{"compound": "monoclinic HfO2", "space_group": "P21/c", "system": "N on O's site, threefold O site, charge +4, 1 unpaired electron, N relaxed off the site, like an interstitial beside a vacancy", "method": "PBEsol", "distance from N to O (the nearest O among the neighbors of N and of its starting site) [Å]": 1.35, "stretching force constant between N and O (the nearest O among the neighbors of N and of its starting site) [eV/Å²]": 25.3, "distance from N to O (the 2nd nearest O among the neighbors of N and of its starting site) [Å]": 1.37, "stretching force constant between N and O (the 2nd nearest O among the neighbors of N and of its starting site) [eV/Å²]": 19.5, "distance from N to Hf (the nearest Hf among the neighbors of N and of its starting site) [Å]": 2.30, "stretching force constant between N and Hf (the nearest Hf among the neighbors of N and of its starting site) [eV/Å²]": 4.5}